formula & space group & case & functional & remark & result & experimental value \\
\hline
HfRhAs & Pnma & (010) surface, 7.8 Å film & r2SCAN+SOC & - & work function 4.34 eV & - \\
Nb$_3$Si$_2$ & P4/mbm, No. 127 & Sb atom occupying a Si lattice site, site fraction 1/12 & r²SCAN & - & lattice constant a 6.774 Å; lattice constant c 3.537 Å; mean distance from the doped site to its 9 nearest neighbours 2.757 Å; change in volume per atom 2.171 % & - \\
Ta3Mo & I4/mmm & (100) surface, 11.5 Å film & MVS & - & density of states within about 0.2 eV of the Fermi level 1.048 states/eV per atom & - \\
Pd7SnP2Te2 & I4/mmm & Cl substituting for Te, 1 in 4 & GGA-PBEsol & - & substitution energy 0.30 eV & - \\
La$_2$RhSe & R$\bar{3}$m, No. 166 & - & GGA-PBEsol & - & lowest optical phonon at the zone centre (negative if imaginary) 76.44 cm⁻¹ & - \\
CaAuAl & P4/nmm & (100) surface, 19.3 Å film & HSE & - & work function 3.58 eV & - \\
Y2ScRh3 & Cmmm & (010) surface, 14.1 Å film & r²SCAN & - & work function 3.45 eV & - \\
CaRhAsF & P4/nmm, No. 129 & - & HSE & - & density of states within about 0.4 eV of the Fermi level 0.382 states/eV per atom & - \\
WRuO4 & Cmmm & neutral O vacancy (next to 2 Ru and 1 W), 24-atom cell & r²SCAN & - & density of states within about 0.4 eV of the Fermi level 0.444 states/eV per atom & - \\
ordered MgS$_{0.25}$Te$_{0.75}$ & Pmm2, No. 25 & As atom occupying a S lattice site, site fraction 1/4 & TASK & - & net spin moment of the cell 1 μB; largest spin moment on one atom 0.371 μB & - \\
CaTiSb$_2$ & R$\bar{3}$m, No. 166 & Ga atom occupying a Ti lattice site, site fraction 1/7 & r²SCAN & - & lattice constant a 4.128 Å; lattice constant c 21.68 Å; mean distance from the doped site to its 6 nearest neighbours 2.892 Å; change in volume per atom 1.211 % & - \\
triclinic CuWO$_4$ & - & Se atom occupying a W lattice site, site fraction 1/4 & r2SCAN0 & not the ground state & calculated widest gap near the Fermi level 4.286 eV; calculated gap between filled and empty levels 4.286 eV; net spin moment of the cell 4 μB; largest spin moment on one atom 0.833 μB & undoped CuWO4 (P-1): band gap = 2.3 eV \\
(111)-oriented Zr$_6$In$_2$N surface & Fm$\bar{3}$m, No. 225 & 10.3 Å thick film & HSE & doubtful: it includes the strain energy of another functional's geometry & surface energy 1.70 J/m² & - \\
TaPt & Cmcm & - & r²SCAN & - & volume 16.6 Å³ per atom & - \\
(010)-oriented La$_3$In$_2$Ga$_2$ surface & C2/m, No. 12 & 6.2 Å thick film & GGA-PBEsol & - & work function 3.32 eV & - \\
Mo3Si5C8 & R3m & P substituting for Si (site 4 of 5), 20% P & LDA & - & density of states within about 0.4 eV of the Fermi level 0.442 states/eV per atom & - \\
Ca$_4$Al$_3$GaO$_{10}$ & Cm, No. 8 & - & HSE & doubtful: it includes the strain energy of another functional's geometry & energy of mixing from Ca2Ga2O5 and Ca2Al2O5 in the Ima2 structure -2.107 meV/atom & - \\
Li2ZrF6 & P-31m & (10-11) surface, 9.5 Å film & HSE & - & calculated band gap 8.57 eV & - \\
Hf2Zr2S3Se5 & Pm & Ta substituting for Zr (next to 1 S and 5 Se), 1 in 4 & HSE06+D3(BJ) & - & calculated widest gap near the Fermi level 0.566 eV; calculated gap between filled and empty levels 0.000 eV & - \\
Ni$_3$Cu$_2$Ga & Cmmm, No. 65 & - & HSE & - & calculated band gap 0.00 eV & - \\
AgCu$_7$ & - & slab model of the (100) surface, film thickness ~7 Å & HSE & - & density of states within about 0.2 eV of the Fermi level 0.232 states/eV per atom & - \\
Mo2S3Se & Pmc21 & neutral Cu interstitial, 24-atom cell, from the pure elements & rVV10 & - & formation energy 1.24 eV & - \\
V$_6$GeSb & Pm$\bar{3}$, No. 200 & P atom occupying a Sb lattice site, site fraction 1/4 & HSE & doubtful: the cell isn't fully relaxed & density of states within about 0.4 eV of the Fermi level 0.646 states/eV per atom & - \\
Pd2Se3 & Cmcm & sheet, 3 layers & rVV10 & - & ionization energy 4.91 eV & - \\